| compound | system | method | remark | result |
|---|---|---|---|---|
| amorphous InGaZnO$_4$ generated with a cooling rate of 3 K/ps | In atom (neighbours O at 2.17, 2.17, 2.20, 2.20 and 2.20 Å; H at 1.94 Å; nearest metal Zn at 2.99 Å; 1.94 Å from the defect) at an O vacancy holding one H (charge 0; as H on metal; the missing O was bonded to 2 In and 1 Ga; nearest metals Ga at 1.7 Å, In at 2.0 Å, In at 2.4 Å, Ga at 3.3 Å and Zn at 3.4 Å) | r2SCAN | a learned potential made the glass; it may ionize in a larger cell; this form is never the stable one in HSE06 | s-channel spin population in the atom's projector augmented-wave sphere 0.016 electrons; p contribution to the atom's net spin in its projector augmented-wave (PAW) sphere 0.016 electrons; d-orbital spin population in the atom's PAW sphere 0.004 electrons |
| a-In–Ga–Zn–O with cation ratio In:Ga:Zn = 1:3:6 | In atom (neighbours O at 2.10, 2.10, 2.11, 2.28 and 2.32 Å; nearest metal Zn at 3.11 Å; 4.26 Å from the defect) at an O vacancy holding one H (charge 0; as H on metal; the missing O was bonded to 1 In, 2 Ga and 1 Zn; nearest metals Zn at 1.7 Å, Ga at 1.9 Å, Ga at 2.3 Å, In at 2.7 Å and Ga at 3.2 Å) | HSE06 on r2SCAN geometries | a learned potential made the glass; it may ionize in a larger cell; this form is never the stable one in HSE06 | s-channel spin population in the atom's projector augmented-wave sphere 0.011 electrons; p contribution to the atom's net spin in its projector augmented-wave (PAW) sphere 0.003 electrons; d-orbital spin population in the atom's PAW sphere 0.000 electrons |
| a-In–Ga–Zn–O with cation ratio In:Ga:Zn = 3:1:1 | O atom (neighbours Ga at 1.84 Å (which has 3 O), In at 2.10 Å (6 O), In at 2.17 Å (5 O); 3.07 Å from the defect) at an O vacancy with one H 2.9 Å away (charge 0; as H on metal; the missing O was bonded to 2 In, 1 Ga and 1 Zn; the metals nearest to the vacant site are Ga at 1.6 Å, In at 2.2 Å, In at 2.3 Å, Zn at 2.4 Å and Ga at 3.2 Å) | LAK on r2SCAN geometries | a learned potential made the glass; the structure isn't a minimum in HSE06; it may ionize in a larger cell; this form is never the stable one in HSE06 | s-channel spin population in the atom's projector augmented-wave sphere 0.005 electrons; p contribution to the atom's net spin in its projector augmented-wave (PAW) sphere 0.054 electrons |
| In-Zn-O in the amorphous phase (In:Zn at. ratio 5:1) | O atom (neighbours Zn at 1.85 Å (which has 3 O), Zn at 1.98 Å (4 O), In at 2.08 Å (4 O); 2.38 Å from the defect) with the most spin in its sphere at interstitial H (charge 0; as H on metal; nearest metals Zn at 1.8 Å, In at 2.2 Å, In at 2.8 Å, In at 3.0 Å and Zn at 3.1 Å) | r2SCAN | a learned potential made the glass; the structure isn't a minimum in HSE06; this form is never the stable one in HSE06 | s-channel spin population in the atom's projector augmented-wave sphere 0.004 electrons; p contribution to the atom's net spin in its projector augmented-wave (PAW) sphere 0.252 electrons |
| Ga-Zn-O in the amorphous phase (Ga:Zn at. ratio 1:2) | O atom (neighbours Ga at 1.83 Å (which has 3 O), Ga at 1.91 Å (5 O), Zn at 1.98 Å (4 O); 2.83 Å from the defect) at an O vacancy (charge +1; the missing O was bonded to 3 Ga and 1 Zn; nearest metals Ga at 1.7 Å, Ga at 1.9 Å, Ga at 2.3 Å, Zn at 2.4 Å and Ga at 3.1 Å) | HSE06 on r2SCAN geometries | a learned potential made the glass; this form is never the stable one in HSE06 | s-channel spin population in the atom's projector augmented-wave sphere 0.005 electrons; p contribution to the atom's net spin in its projector augmented-wave (PAW) sphere 0.046 electrons |
| a-In–Ga–Zn–O with cation ratio In:Ga:Zn = 5:1:6 | In atom (neighbours O at 2.08, 2.13, 2.17 and 2.27 Å; H at 2.00 Å; nearest metal Zn at 3.01 Å; 2.0 Å from the defect) at an O vacancy holding one H (charge 0; as H on metal; the missing O was bonded to 2 In and 2 Zn; nearest metals In at 1.7 Å, In at 2.1 Å, Zn at 2.5 Å, Zn at 2.7 Å and Zn at 2.9 Å) | HSE06 on r2SCAN geometries | a learned potential made the glass; it may ionize in a larger cell; this form is never the stable one in HSE06 | s-channel spin population in the atom's projector augmented-wave sphere 0.015 electrons; p contribution to the atom's net spin in its projector augmented-wave (PAW) sphere 0.021 electrons; d-orbital spin population in the atom's PAW sphere 0.009 electrons |
| In-Ga-O in the amorphous phase (In:Ga at. ratio 2:1) | O atom (neighbours Ga at 1.88 Å (which has 4 O), In at 2.11 Å (3 O), In at 2.23 Å (6 O), In at 2.47 Å (6 O); 3.99 Å from the defect) at an O vacancy holding one H (charge 0; as H on metal; the missing O was bonded to 2 In and 2 Ga; nearest metals Ga at 1.9 Å, Ga at 2.1 Å, In at 2.2 Å, In at 2.6 Å and Ga at 3.4 Å) | LAK on r2SCAN geometries | a learned potential made the glass; the structure isn't a minimum in HSE06; it may ionize in a larger cell; this form is never the stable one in HSE06 | s-channel spin population in the atom's projector augmented-wave sphere 0.005 electrons; p contribution to the atom's net spin in its projector augmented-wave (PAW) sphere 0.047 electrons |
| amorphous Ga-Zn oxide (Ga:Zn = 2:1) | O atom (neighbours Ga at 1.85 Å (which has 4 O), Ga at 1.87 Å (3 O), Zn at 2.15 Å (5 O); 3.6 Å from the defect) at an O vacancy holding one H (charge 0; as H on metal; the missing O was bonded to 2 Ga and 1 Zn; nearest metals Ga at 1.8 Å, Ga at 1.9 Å, Zn at 3.3 Å, Ga at 3.3 Å and Ga at 3.3 Å) | HSE06 on r2SCAN geometries | a learned potential made the glass; the structure isn't a minimum in HSE06; it may ionize in a larger cell; this form is never the stable one in HSE06 | s-channel spin population in the atom's projector augmented-wave sphere 0.008 electrons; p contribution to the atom's net spin in its projector augmented-wave (PAW) sphere 0.063 electrons |
| a-In–Ga–Zn–O with cation ratio In:Ga:Zn = 1:1:4 | Zn atom (neighbours O at 1.93, 1.93 and 2.08 Å; nearest metal Zn at 2.64 Å; 1.68 Å from the defect) with the most spin in its sphere at an O vacancy with one H 2.3 Å away (charge 0; as H on metal; the missing O was bonded to 1 In and 3 Zn; the metals nearest to the vacant site are Zn at 1.7 Å, Zn at 1.8 Å, Zn at 1.8 Å, In at 2.3 Å and Ga at 3.6 Å) | r2SCAN | a learned potential made the glass; it may ionize in a larger cell; this form is never the stable one in HSE06 | s-channel spin population in the atom's projector augmented-wave sphere 0.046 electrons; p contribution to the atom's net spin in its projector augmented-wave (PAW) sphere 0.060 electrons; d-orbital spin population in the atom's PAW sphere 0.014 electrons |
| In-Ga-O in the amorphous phase (In:Ga at. ratio 1:1) | Ga atom (neighbours O at 1.82, 1.83, 1.86 and 1.87 Å; nearest metal Ga at 3.16 Å; 3.92 Å from the defect) at an O vacancy holding one H (charge 0; as H on metal; the missing O was bonded to 3 In and 1 Ga; nearest metals Ga at 1.7 Å, In at 2.2 Å, In at 2.7 Å, In at 2.8 Å and Ga at 3.5 Å) | LAK on r2SCAN geometries | a learned potential made the glass; this form is never the stable one in HSE06 | s-channel spin population in the atom's projector augmented-wave sphere 0.005 electrons; p contribution to the atom's net spin in its projector augmented-wave (PAW) sphere 0.006 electrons; d-orbital spin population in the atom's PAW sphere 0.001 electrons |
| In-Zn-O in the amorphous phase (In:Zn at. ratio 1:1) | H atom (neighbours In at 1.76 Å (which has 3 O), Zn at 2.09 Å (4 O); nearest O at 2.40 and 2.58 Å) at an O vacancy with one H 2.7 Å away (charge 0; as H on metal; the missing O was bonded to 2 In and 1 Zn; the metals nearest to the vacant site are In at 1.7 Å, Zn at 2.1 Å, In at 2.2 Å, In at 3.1 Å and Zn at 3.7 Å) | r2SCAN | a learned potential made the glass; this form is never the stable one in HSE06 | s-channel spin population in the atom's projector augmented-wave sphere 0.062 electrons |
| amorphous Ga-Zn oxide (Ga:Zn = 1:1) | Zn atom (neighbours O at 1.93, 2.02 and 2.02 Å; nearest metal Zn at 2.65 Å; 1.85 Å from the defect) at an O vacancy holding one H (charge 0; as H on metal; the missing O was bonded to 1 Ga and 3 Zn; nearest metals Zn at 1.8 Å, Ga at 1.9 Å, Zn at 1.9 Å, Zn at 2.0 Å and Zn at 3.7 Å) | HSE06 on r2SCAN geometries | a learned potential made the glass; it may ionize in a larger cell; this form is never the stable one in HSE06 | s-channel spin population in the atom's projector augmented-wave sphere 0.085 electrons; p contribution to the atom's net spin in its projector augmented-wave (PAW) sphere 0.065 electrons; d-orbital spin population in the atom's PAW sphere 0.005 electrons |